TiTaFePt (F-43m); MACE-MPA-0 (machine-learned potential); elastic stiffness constant C11 144.5 GPa; elastic stiffness constant C12 188.6 GPa; elastic stiffness constant C44 24.89 GPa
scandium nitride (No. 187); r2SCAN (remark: doubtful: the cell is unstable against strain in DFT); elastic stiffness constant C11 393.2 GPa; elastic stiffness constant C12 140.7 GPa; elastic stiffness constant C13 0.20 GPa; elastic stiffness constant C33 651.6 GPa; elastic stiffness constant C44 -18.65 GPa
Al5MoRh4 (No. 123), using the Ti5MoRh4 cell parameters; PET-OMat-S (machine-learned potential); elastic stiffness constant C11 132.5 GPa; elastic stiffness constant C12 134.4 GPa; elastic stiffness constant C13 87.25 GPa; elastic stiffness constant C33 226.9 GPa; elastic stiffness constant C44 72.80 GPa
K2CdSiS4 (No. 121); r2SCAN (remark: doubtful: the cell is unstable against strain in DFT); elastic stiffness constant C11 41.29 GPa; elastic stiffness constant C12 35.37 GPa; elastic stiffness constant C13 24.97 GPa; elastic stiffness constant C33 77.74 GPa; elastic stiffness constant C44 -23.96 GPa